compound, symmetry, case, method, result
CsK3IBr3, Pm-3m, "neutral K vacancy, 32-atom cell, from the pure elements", r²SCAN, formation energy 4.9 eV
Be₂K₂AsP, "P6̄m2, no. 187", "tellurium on the arsenic site (Te_As), 1 in 4", HSE06, calculated widest gap near the Fermi level 1.593 eV; calculated gap between filled and empty levels 0.000 eV